DFT results

With r2SCAN+rVV10, we obtain for LaTl2SbS4 in P1 (NSP calculation) a heat of formation of -1.02 eV/atom.

With r²SCAN, we obtain for SnCo8 in I4/mmm a heat of formation of 0.10 eV/atom.

With r²SCAN, we obtain for Al2C in R-3m a heat of formation of -0.03 eV/atom.

Calculations on BeCoB in P-62m with r²SCAN yield a heat of formation of -0.22 eV/atom.

With r2SCAN+rVV10, we obtain for Ga4LaTlI8 in I-4 a heat of formation of -0.74 eV/atom.

With r²SCAN, we obtain for MoBaO3 in P63/mmc a heat of formation of -2.61 eV/atom. As measured, MoBaO3 (Pm-3m) has a formation enthalpy of -289 kcal/mol (298 K).

Calculations on Ru2Be3Ge in P4/mmm with PBEsol yield a heat of formation of -0.15 eV/atom.

Calculations on PbZrSi2Se6 in P312 with r2SCAN+rVV10 yield a heat of formation of -0.81 eV/atom.